1. AcMnSi in P4/nmm, No. 129: r²SCAN theoretical density 6.98 g cm⁻³, energy relative to the most stable decomposition products -35 meV per atom, energy of cohesion 4.33 eV/atom, density of states at the Fermi energy 0.28 per eV per atom